Computed values

Task: estimate the r2SCAN meta-GGA result for intermetallic RhPdZn<sub>2</sub> (Fm-3m).
Answer: volume 13.5 Å³/atom

Q: What does r2SCAN meta-GGA give for the lanthanum cobalt iodide La<sub>7</sub>CoI<sub>12</sub> (P-1)?
A: The volume is 42.6 Å³/atom.